The (110) facet of tetragonal Ni3CoSc4 (#123) (11.0 Å thick layer) was studied in BEEF-vdW (remark: doubtful: it includes the strain energy of another functional's geometry), where its surface energy γ equals 1.4 J/m².
Within r²SCAN+SOC, the (11-20) facet of trigonal Zn3CdS2Te2 (#156) (10.3 Å thick layer) (remark: doubtful: it includes the strain energy of another functional's geometry) is found to have a surface energy γ of 0.3 J/m².
The (10-11) facet of trigonal Be2MgN2 (#164) (9.1 Å thick layer) was studied in MACE-MPA-0 (machine-learned potential), where its surface energy γ equals 1.4 J/m².
Within r²SCAN+rVV10, the (001) facet of tetragonal PbCa4Te5 (#139) (15.8 Å thick layer) is found to have a surface energy γ of 0.5 J/m².
The (100) facet of monoclinic Al8Mo2W (#12) (13.5 Å thick layer) was studied in BLYP (remark: doubtful: it includes the strain energy of another functional's geometry), where its surface energy γ equals 1.7 J/m².
Within HSE06 hybrid DFT, the (001) facet of orthorhombic SnZnCa (#62) (4.0 Å thick layer) (remark: doubtful: it includes the strain energy of another functional's geometry) is found to have a surface energy γ of 0.7 J/m².
The (10-10) facet of hexagonal Co5Mo (#189) (7.5 Å thick layer) was studied in HSE06 hybrid DFT (remark: doubtful: it includes the strain energy of another functional's geometry), where its surface energy γ equals 1.6 J/m².
The (110) facet of tetragonal Ga5VTi4 (#123) (7.7 Å thick layer) was studied in r2SCAN meta-GGA (remark: doubtful: the cells may be in different spin or electronic states, so their differences needn't come from the stated change), where its surface energy γ equals 1.6 J/m².
The (001) facet of orthorhombic RhZrMg (#62) (12.2 Å thick layer) was studied in DFT (PBEsol), where its surface energy γ equals 2.0 J/m².
Within MACE-MPA-0 (machine-learned potential), the (110) facet of tetragonal ZnPt3V2 (#123) (7.7 Å thick layer) is found to have a surface energy γ of 2.0 J/m².
The (001) facet of tetragonal MoW6 (#139) (11.0 Å thick layer) was studied in DFT (PBEsol), where its surface energy γ equals 4.3 J/m².
The (001) surface of CaCuO2 (Cmcm) (7.7 Å film) was studied in r²SCAN+D3(BJ)-ATM (remark: doubtful: it includes the strain energy of another functional's geometry), where its surface energy γ equals 1.2 J/m².